Computed values

formula & space group & method & result \\
\hline
V2Ti2C3N & Cmmm, #65 & DFT (r2SCAN) & calculated band gap 0.00 eV \\
ordered In0.25Al0.75Sb & Pmm2, #25 & DFT (r2SCAN) & lowest optical phonon at the zone centre (negative if imaginary) 48.60 cm⁻¹ \\